Computed values

ZnGa3ON3(1-20) surface in P1 by r²SCAN -> surface energy 1.5 J/m²